{"compound": "NdAc3Be4O10", "space_group": "P1", "system": "(11-2) surface", "method": "DFT-r2SCAN", "remark": "may be polar", "surface energy [J/m2]": 1.42}
{"compound": "pyrochlore Y2Ge2O7", "space_group": "Fd-3m", "system": "(110) surface", "method": "DFT-r2SCAN", "remark": "may be polar", "surface energy [J/m2]": 1.67}